First-principles data

compound & symmetry & system & method & calculated bandgap [eV] \\
\hline
ScAg2InS4 & P2/m & on the lattice of ScAg2BiS4 & PBE0 & 1.6 \\